Calculated properties

r2SCAN and r2SCAN+rVV10 predicts that TlTeF₅ (space group #62) has a static dielectric constant of 9.9.